Calculated properties

* InGaZnO4 (amorphous, quench rate = 3 K/ps), O atom (bonded to 3 In and 1 Ga; 3.06 Å from the defect) at an O vacancy (charge +2; the missing O was bonded to 2 In and 1 Zn; nearest metals In at 2.2 Å, Zn at 2.5 Å, Ga at 2.9 Å, In at 3.4 Å and Zn at 3.5 Å): r2SCAN (remark: not checked against measurements; a learned potential made the glass; without the cell's charged background, about 0.2 eV higher per unit of positive charge; with the core hole its sign may differ) initial-state contribution to the O 1s binding energy shift from the average over O atoms in the defect-free film 0.53 eV, O 1s binding energy shift in the initial-state approximation, relative to the same atom without the defect 0.28 eV